With transition-state theory on ωB97M-V//r2SCAN+rVV10, we obtain for the reaction [C2H3O2]* + Hf(NMe2)4 → NMe2* + [C2H3O2]Hf(NMe2)3 (Hf(NMe2)4 = tetrakis(dimethylamido)hafnium) at a full inhibitor layer of acetic acid (bound by AcOH + OH* → C2H3O2* + H2O; 3.4 per nm²), less one molecule per cell, on amorphous SiO2 with 4.1 OH/nm² (1.45 nm² periodic slab, gas held at 10 Pa) (remark: not checked against measurements; an unconfirmed saddle; one patch of a glass that a learned potential made; the slab has a lower form; with estimated vibrations) a decadic logarithm of the rate coefficient in s⁻¹ for reaction out of the adsorbed state at 250 °C of 10.4.
Calculations on the reaction [C5H7O2]* + HfCpCl3 → Cl* + [C5H7O2]Hf(C5H5)Cl2 (HfCpCl3 = trichloro(cyclopentadienyl)hafnium) at a full inhibitor layer of acetylacetone (enol) (bound by Hacac + NH2* → C5H7O2* + NH3; 3.4 per nm²), less one molecule per cell, on a-Si3N4 slab terminated by NH2 (4.3 nm⁻²) and NH (4.3 nm⁻²) (1.16 nm² periodic slab, gas held at 10 Pa) with transition-state theory on HSE06-D3(BJ)//r2SCAN+rVV10 (remark: not checked against measurements; its edge-sharing tetrahedra may be unusually reactive; one patch of a glass that a learned potential made; the slab has a lower form; with estimated vibrations) yield a decadic logarithm of the rate coefficient in s⁻¹ for reaction out of the adsorbed state at 250 °C of -9.7.
Calculations on the reaction [C2H2N3]H* + Hf(NMe2)4 → [C2H2N3]Hf(NMe2)3* + HNMe2 (Hf(NMe2)4 = tetrakis(dimethylamido)hafnium) at a full inhibitor layer of 1,2,4-triazole (bound by triazole → C2H3N3*; 3.8 per nm²) on bare ruthenium(0001) (1.57 nm² periodic slab, gas held at 10 Pa) with transition-state theory on optB88-vdW//r2SCAN+rVV10 (remark: not checked against measurements; with estimated vibrations) yield a decadic logarithm of the rate coefficient in s⁻¹ for reaction out of the adsorbed state at 250 °C of -0.2.
With transition-state theory on ωB97M-V//r2SCAN+rVV10, we obtain for the reaction InMe3 → InMe2* + Me* (InMe3 = trimethylindium) on amorphous HfO2 with 6.7 OH/nm² (1.19 nm² periodic slab, gas held at 10 Pa) (remark: r2SCAN+rVV10 missed its lab check on sticking probabilities; one patch of a glass that a learned potential made; the saddle may be that of another motion; with estimated vibrations) a decadic logarithm of the rate coefficient in s⁻¹ for reaction out of the adsorbed state at 250 °C of 9.3.